{"formula": "InPSZn", "sg": "R3m, No. 160", "case": "temperature: 300, mass of: S, mass: 16.0", "xc": "Boltzmann equation in r²SCAN+rVV10, with S's mass set to 16", "off-diagonal share of the phonon thermal conductivity at room temperature from r2SCAN Boltzmann transport with one atomic species assigned a different mass [%]": 0.45, "r2SCAN BTE 4ph share of heat-carrying phonon scattering at room temperature with mass substitution on one element [%]": 16.3, "phonon MFP at 50% κL accumulation at room temperature from the r2SCAN BTE with the atomic mass of one element modified [nm]": 165.9, "lattice thermal conductivity along the a axis at room temperature from the Boltzmann transport equation in r2SCAN with the atomic mass of one element changed [W/(m K)]": 17.00, "phonon thermal conductivity along the b axis at room temperature from r²SCAN Boltzmann transport calculations with the mass of one atomic species modified [W/(m K)]": 17.00, "r²SCAN Boltzmann transport lattice thermal conductivity κ_lat along c at room temperature with an artificial mass for one element [W/(m K)]": 17.28}
{"formula": "CdCl6Mg2", "sg": "P-31m, No. 162", "case": "temperature: 300, mass of: Cd, mass: 24.3", "xc": "Boltzmann equation in r²SCAN+rVV10, with Cd's mass set to 24.3", "off-diagonal share of the phonon thermal conductivity at room temperature from r2SCAN Boltzmann transport with one atomic species assigned a different mass [%]": 6.81, "r2SCAN BTE 4ph share of heat-carrying phonon scattering at room temperature with mass substitution on one element [%]": 9.1, "phonon MFP at 50% κL accumulation at room temperature from the r2SCAN BTE with the atomic mass of one element modified [nm]": 17.4, "lattice thermal conductivity along the a axis at room temperature from the Boltzmann transport equation in r2SCAN with the atomic mass of one element changed [W/(m K)]": 6.38, "phonon thermal conductivity along the b axis at room temperature from r²SCAN Boltzmann transport calculations with the mass of one atomic species modified [W/(m K)]": 6.38, "r²SCAN Boltzmann transport lattice thermal conductivity κ_lat along c at room temperature with an artificial mass for one element [W/(m K)]": 1.21}